DFT results

Compound & System & Functional & Remark & Lowest unoccupied level of the slab (after the step, with any gaseous product gone, relative to vacuum) [eV] \\
\hline
Si(111), with one H on each top Si atom & etch step (*Si)GeCl3 + H2O(g) → *SiH + GeCl3(OH)(g) (H2O breaking the last Ge-Si back bond), 1.15 nm² cell & r2SCAN+rVV10 & its k-points omit Γ, so the gap may be too wide & -3.62 \\